With r2SCAN ΔSCF on r2SCAN+rVV10 geometries, we obtain for a surface Hf atom (bonded to 5 O, and to 2 F of the adsorbate; 0.8 Å below the adsorbate-free surface's top heavy atom) beside intact adsorbed WF6 on clean monoclinic HfO2(001) surface (coverage 0.95 per nm²) (remark: its lab check passed, but had no case like this; the surface is metastable, as it has a lower form; its calibration, in a metal, may not carry over; at best metastable, as a reacted form is lower; a bond of the surface opens; less sure for a transition metal in a compound) a Hf 4f7/2 BE (vs. E_vac of the adsorbate-free surface, one-point calibration to experiment) of 22.39 eV.

Calculations on SiH3SiH2 adsorbed on Ru/Si-terminated CsCl-type RuSi(110) precovered with 12.3 O per nm² (0.97 nm² cell) with rev-vdW-DF2 (remark: the surface itself rearranges; the layer rearranges into a lower form than its reference; the search may have missed a lower arrangement of the layer; may include a further rebuilding of the surface) yield a shortest interfacial Si–Ru bond, adsorbate Si to surface Ru of 2.50 Å, a nearest-neighbor distance from adsorbate Si to surface Si of 2.75 Å, a shortest interfacial H–Ru bond, adsorbate H to surface Ru of 2.00 Å, a longest silicon-hydrogen bond length in the adsorbate of 1.56 Å and a r(Si–Si) within the adsorbate of 2.36 Å.

Calculations on the point defect Ni_B in cubic boron monoarsenide (F-43m, cubic) (charge -1, 2 unpaired electrons) with PBEsol (partly with r2SCAN force constants) + T-matrix (remark: not checked against measurements; leaves out scattering by the defect's spin or reorientation; from a small supercell, whose images affect the defect strongly; sensitive to a small gap between the defect's levels) yield a lowest-lying phonon scattering resonance frequency, phase-shift derived, sharp or broad of 1.9 THz.

With r2SCAN+rVV10, we obtain for tetragonal (P42/nmc) ZrO2 co-doped with 12.5 at.% La and 6.25 at.% Mo (cation basis) (stress-free, one quasi-random Zr26La4Mo2O64 cell) (remark: this method missed its lab check; the tetragonal cell is distorted, and is tetragonal only on average) a mean static k value at fixed strain of 46.8, a smallest principal component of the clamped static dielectric tensor of 23.1, an intermediate principal low-frequency dielectric constant at constant strain, ionic plus electronic of 45.5 and a maximum principal static dielectric constant, strain-clamped of 71.8.

With HSE06, we obtain for Nb on Zr's site next to Si on Zr's site in monoclinic ZrO2 (P21/c) (charge -1, spin 1, about C1 symmetry, nucleus: Nb with 7 O at 2.15 to 2.30 Å, part of the defect and with the most spin) (remark: transition-metal guests' couplings missed their lab check; much of the isotropic part may be the PAW potential's error; the PAW potential put a test molecule's isotropic part far off; the orbital term is left out, and may be large) a ⁹³Nb principal hyperfine coupling constant of smallest magnitude of -215 MHz, a principal component of A(⁹³Nb) with the second-largest absolute value of -276 MHz, a ⁹³Nb HFC principal value (largest in magnitude) of -319 MHz and a core contribution to the ⁹³Nb Fermi contact term of -43.8 MHz.

With PW6B95-D3(BJ)//ωB97X-D3(BJ), we obtain for the post-reaction complex of the ligand exchange Ti(CH3)Br3 + Al(CH3)3 → Ti(CH3)2Br2 + Al(CH3)2Br in the gas phase (singlet) (remark: not checked against measurements) an enthalpy relative to the separated reactants at 298 K of -64.1 kJ mol⁻¹.

Calculations on the reaction Si-C + HCl → Si-Cl + H-C of one molecule with one Si-C bond in amorphous silicon oxycarbide with 9% C and no H (modelled as Si42C10O64) (at one 1.88 Å bond picked for a low transition state, with the attacked Si bonded to 2 O and 2 C, and the leaving C to 4 Si at angles of 87°, 109° and 139° to the bond) with r2SCAN+rVV10 (remark: barely checked against measurements; the glass is a bond-switching model; probably about 0.2 eV too low, to judge by coupled cluster on molecules) yield a barrier height ΔE‡ relative to the infinitely separated molecule and glass of 1.36 eV and a barrier height from the molecule's lowest-energy configuration adjacent to the bond of 1.80 eV.

With RPBE on rescaled r2SCAN geometries, we obtain for an unsupported (111) film with a thickness of 3.04 nm, made of zirconium mononitride (Fm-3m, cubic) (23 atomic layers, both faces Zr-terminated, in a competing nonmagnetic state) (remark: not checked against measurements; functionals differ widely on its moments; another spin state competes) a ballistic Landauer conductance normalised to cross-sectional area (current parallel to [10-1], 300 K) of 0.702 ×10¹⁵ S/m² and a ballistic Landauer conductance normalised to cross-sectional area (current parallel to [1-21], 300 K) of 0.704 ×10¹⁵ S/m².

With harmonic transition-state theory on RPBE//rev-vdW-DF2, we obtain for the reaction cyclo[CH2CH2CH2CH2CH2CH2]* → cyclo[CH2CH2CH2CH2CH2CH]* + H* on Mo/Si-terminated tetragonal MoSi2(110) a 300 °C reverse rate constant per site at unit coverages, log10(k/s⁻¹) of 9.5 and a log₁₀ of the surface reaction probability per collision from the gas phase at 300 °C of -14.4.

Calculations on the cleavage of Si(CH3)3(N(C(CH3)(NCH3))(CH3))* into N,N'-dimethylacetamidinate (Me-amd*) and Si(CH3)3* on Ni(111) (Me-amd: N,N'-dimethylacetamidinate) with harmonic transition-state theory on r2SCAN+rVV10//rev-vdW-DF2 (remark: the same calculation in rev-vdW-DF2 missed its lab check on barriers) yield a base-10 logarithm of the forward reaction rate constant in s⁻¹ at 200 °C of 2.4, a base-10 logarithm of the forward reaction rate constant in s⁻¹ at 300 °C of 4.2, a base-10 logarithm of the forward reaction rate constant in s⁻¹ at 400 °C of 5.6, a 300 °C reverse rate constant per site at unit coverages, log10(k/s⁻¹) of -3.5 and a log₁₀ of the surface reaction probability per collision from the gas phase at 300 °C of -1.2.

Calculations on a parallel bilayer of H-WTe2 on SnS2 with its upper layer shifted 7/12 of the cell's long diagonal from AbC CaC stacking (sites lettered from the bottom, anions in capitals, strained to a common lattice, AbC AbA is at 1/3) with r2SCAN+rVV10 (remark: not checked against measurements; rough, as the gap is nearly or fully closed) yield an energy relative to AbC AbA stacking of -0.66 meV per unit cell, a spacing of the atomic planes bounding the van der Waals gap of 3.355 Å and a ΔV (top vacuum − bottom vacuum) of 197.5 mV.

With HSE06 on r2SCAN geometries, we obtain for an interstitial W impurity in hydrogenated silicon carbonitride dielectric (amorphous SiCN:H, [H] = 21 at.%) (charge +4, Fermi level at mid-gap, mean over cells' lowest sites) (remark: not checked against measurements; the glass is a bond-switching model; the guest binds to a flaw of the glass in some cells; the glass settled further in some cells) an incorporation energy relative to an isolated W atom of -0.81 eV.

Calculations on a Cl atom (bonded to H, and to Al of the surface; donating an H bond to F) of intact adsorbed HCl on AlN(0001), with three F for every four top Al atoms (coverage 1.00 per nm²) with r2SCAN ΔSCF on r2SCAN+rVV10 geometries (remark: its lab check passed, but had no case like this; the slab has an unscreened polarization field; the slab's own field lowers the top's lines by roughly 0.55 eV against the substrate's; at best metastable, as a reacted form is lower; a bond of the surface opens) yield a Cl 2p3/2 BE (vs. E_vac of the adsorbate-free surface, one-point calibration to experiment) of 206.67 eV.

With PBE0-D3(BJ)//ωB97X-D3(BJ), we obtain for the reactant complex of the gas-phase abstraction Ru(CH3)Cp(CO)2 + Cl → Ru(CH2)Cp(CO)2 + HCl (doublet) (remark: not checked against measurements) an enthalpy relative to the separated reactants at 298 K of -83.4 kJ mol⁻¹.

With rev-vdW-DF2, we obtain for AlH(CH3)2 adsorbed on the mixed aluminum/rhodium-terminated (110) face of RhAl already covered with 5.9 chlorine atoms per square nanometer (1.01 nm² cell) (remark: a bond is so stretched that an adsorbate may be little more than its pieces; the layer rearranges into a higher form than its reference, and a lower one may exist; it may split as it lands) a shortest interfacial Al–Rh bond, adsorbate Al to surface Rh of 2.58 Å, a nearest-neighbor distance from adsorbate Al to surface Al of 2.87 Å, a shortest interfacial C–Rh bond, adsorbate C to surface Rh of 2.29 Å, a shortest interfacial H–Rh bond, adsorbate H to surface Rh of 1.64 Å and a longest aluminum-carbon bond length in the adsorbate of 2.22 Å.

With r²SCAN, we obtain for Fe on Sn's site in rutile SnO2 (P42/mnm) (net spin 3 μB at charge +1 and 4 μB at charge 0) (remark: this method missed its lab check) a donor level (+1/0) above Ev of 0.47 eV and a donor level (+1/0) below Ec of 1.31 eV.

With r2SCAN on r2SCAN+rVV10 geometries, we obtain for an In atom (in CH3In; bonded to C, and to 3 O of the surface) of the adsorbed product of the step O-H* + O-InMe2* → (O)2InMe* + CH4 (earlier: InMe3 binds at O-H and loses Me as CH4) on hydroxyl-covered wurtzite-type ZnO(0001) bearing 5.6 bridge-bonded OH groups per square nanometer (coverage 0.92 per nm²) (remark: the slab has an unscreened polarization field; the product may have lower forms) a Bader effective charge of indium in the ground state of 1.59 e, a net Bader charge of the core-ionized indium atom, core-hole charge included of 1.97 e and a change in adsorbate Bader electron population from the ground state to the core-hole state (overestimates electron transfer) of 0.41.

With r²SCAN, we obtain for vacancy-assisted zirconium migration in niobium trialuminide (I4/mmm, tetragonal) (on Al's site, paired with a vacancy of Al) (remark: not checked against measurements) a solute–vacancy binding enthalpy at 0 K (positive when the pair is bound) of 0.18 eV.

With r2SCAN+rVV10, we obtain for rutile TiO2 with 1 Er for Ti and 1 interstitial H in 16 formula units (lowest arrangement found, stress-free, space group P1) (remark: not checked against measurements; the rutile cell can't hold a distortion that may lower it) an avg. bond distance for Ti of 1.951 Å, a min. Ti bond length of 1.846 Å, an effective coordination number of Ti of 5.8, a maximum Ti displacement from the ideal position of 0.21 Å, an avg. bond distance for Er of 2.172 Å and a min. Er bond length of 2.161 Å.

Calculations on the etch step (*Si)3Si(OH) + HF(g) + HF(g) → (*Si)3SiF + HF(g) + H2O(g) (HF replacing OH, with a second HF as the proton's relay) on Si(111) surface with each topmost Si atom capped by a single OH (1.15 nm² cell) with r2SCAN+rVV10 (remark: this method missed its lab check on barriers; a higher saddle may lie on the way) yield an E(TS) − E(adsorbed reactants) of 1.04 eV, a TS energy relative to isolated reactants of -0.66 eV, an energy barrier for the back reaction from the adsorbed product complex of 1.09 eV and an effective barrier (largest energy rise from an earlier to a later state along the pathway, including desorption) of 1.44 eV.

Calculations on an O atom (bonded to 2 In and 3 Zn; 3.03 Å from the defect) at interstitial H (charge -1; as H on metal; nearest metals In at 1.8 Å, Zn at 2.7 Å, In at 2.8 Å, Zn at 2.9 Å and Zn at 2.9 Å) in indium zinc oxide (amorphous, 1 In per 5 Zn) with r²SCAN (remark: such values missed their lab check; a learned potential made the glass; usually not the lowest form at this charge; includes a lasting rearrangement of the glass) yield a NQCC C_Q for ¹⁷O of -1.28 MHz and a η (EFG) of 0.51.

With r2SCAN+rVV10, we obtain for the reaction Br(g) → Br(surface) on Rh(100) slab, initially bare, with Br surface coverage of 13.9 atoms per square nanometre (1.15 nm² cell) (remark: this method missed its lab check; a rebuilt layer, which a real surface needn't reach; its electronic state is in doubt) a mean reaction energy between zero coverage and this coverage of -2.67 eV.

With ωB97X-D3(BJ), we obtain for the gas-phase protolysis Rh(C2H4)2(acac) + HI → Rh(C2H4)2I + Hacac (Hacac: acetylacetone (enol), acac: acetylacetonate) a ΔS_rxn at 298 K and 1 bar of 55.4 J/(mol K) and a ZPE contribution to the enthalpy of reaction of 11.1 kJ mol⁻¹.

Calculations on AlF2(ads) → AlF(ads) + F(ads) on Al-terminated NiAl(100) with rev-vdW-DF2 yield a r(Al···F) of the scissile bond in the transition structure of 2.94 Å, a magnitude of the imaginary frequency at the transition state in the rigid-slab approximation of 68 1/cm, a q_ads(TS), net Bader charge of -1.17 e and a ZPE correction to Ea,fwd of -0.02 eV.

With binary-encounter-Bethe (BEB) theory on G0W0 levels//ωB97X-D3(BJ), we obtain for gaseous OsO3 (name: osmium trioxide) (remark: not checked against measurements) a ⟨σ_ion v⟩ for Maxwellian electrons at kT_e = 2 eV of 8.5e-17 m³/s, a ⟨σ_ion v⟩ for Maxwellian electrons at kT_e = 3 eV of 9.5e-16 m³/s, a ⟨σ_ion v⟩ for Maxwellian electrons at kT_e = 5 eV of 7.9e-15 m³/s and a ⟨σ_ion v⟩ for Maxwellian electrons at kT_e = 10 eV of 4.9e-14 m³/s.

Calculations on an O atom (bonded to 2 In and 1 Ga; 3.09 Å from the defect) at an O vacancy (charge +2; the missing O was bonded to 1 In, 1 Ga and 1 Zn; nearest metals Zn at 2.7 Å, Zn at 2.7 Å, Ga at 2.8 Å, In at 3.1 Å and Ga at 3.6 Å) in amorphous In-Ga-Zn-O (In:Ga:Zn = 2:1:2) with r²SCAN (remark: not checked against measurements; a learned potential made the glass; includes a lasting rearrangement of the glass; without the cell's charged background, about 0.2 eV higher per unit of positive charge; with the core hole its sign may differ) yield an initial-state oxygen 1s core-electron binding energy minus its mean value in the film without defects of 0.25 eV and an O 1s binding energy shift in the initial-state approximation, relative to the same atom without the defect of -0.27 eV.

With HSE06, we obtain for the point defect Rh_Si in 4H-carborundum (4H polytype, charge 0, spin 1/2, on the hexagonal site of Si, about Cs symmetry, nucleus: Si with 4 C at 1.86 to 1.88 Å, 3.12 Å from the atom with the most spin) (remark: the isotropic part lacks core polarization) an isotropic ²⁹Si hyperfine parameter A_iso of -18.3 MHz and an A_dip(²⁹Si) (A∥ = A_iso + 2A_dip) of -1.51 MHz.

Calculations on an O atom (bonded to 3 In and 1 Zn; 3.04 Å from the defect) at an O vacancy holding one H (charge +1; as H on metal; the missing O was bonded to 3 In and 1 Zn; nearest metals In at 2.3 Å, In at 2.4 Å, In at 2.4 Å, Zn at 2.7 Å and In at 2.9 Å) in indium zinc oxide (amorphous, 2 In per 1 Zn) with HSE06 on r2SCAN geometries (remark: such values missed their lab check; a learned potential made the glass; the structure isn't a minimum in HSE06; includes a lasting rearrangement of the glass) yield a NQCC C_Q for ¹⁷O of -1.47 MHz.

Calculations on boron phosphide stacked AbA Ba on WSSe whose S, W and Se planes run from the bottom up (sites lettered from the bottom, anions in capitals, strained to a common lattice) with rev-vdW-DF2 in Quantum ESPRESSO on VASP's geometries (remark: not checked against measurements; a Janus layer's step is sensitive to this code's pseudopotentials) yield a ΔV (top vacuum − bottom vacuum) of 712.8 mV.

Calculations on Hg-substituted InAs (F-43m, 3.12% Hg occupancy on the In site, 5.6×10²⁰ cm⁻³) (periodic array of neutral dopants, at the undoped r2SCAN+rVV10 lattice, no spin-orbit coupling) with r²SCAN (remark: not checked against measurements) yield a distance of the Fermi level below the top of the valence band when as many holes are added to the undoped host's rigid bands of 0.182 eV and a density of states at the Fermi energy for a rigid-band model of the pristine host with equal hole density of 4.7e+21 per eV per cm³.

Calculations on the band of the Si-O stretch of O bonded to Hf and Si (mixed with the antisymmetric Hf-O stretch of O bonded to Hf and Si; the lower in wavenumber of 2 such; one mode per cell) at the reacting site before the step (O)2HfCl2* + H2O → (O)2HfCl(OH)* + HCl (earlier: HfCl4 binds at O-H and loses Cl as HCl, then the grafted group loses Cl as HCl to another O-H) on amorphous SiO2 with 4.1 OH/nm² (1.5 nm² cell) with r2SCAN+rVV10 (remark: one small patch, and a learned potential made the glass) yield a bond length averaged over the stretching bonds of 1.605 Å, a Cartesian spring constant between the bonded atoms along the internuclear axis of 26.7 eV/Å² and a weight of the assigned motion in the band of 57 %.

Calculations on an O atom (bonded to 1 Ga and 2 Zn; 3.15 Å from the defect) at an O vacancy holding one H (charge +1; as H on metal; the missing O was bonded to 2 Ga and 1 Zn; nearest metals Ga at 1.7 Å, Zn at 3.0 Å, Ga at 3.0 Å, Ga at 3.2 Å and Ga at 3.5 Å) in gallium zinc oxide (amorphous, 2 Ga per 1 Zn) with HSE06 on r2SCAN geometries (remark: such values missed their lab check; a learned potential made the glass; includes a lasting rearrangement of the glass) yield a NQCC C_Q for ¹⁷O of 5.83 MHz.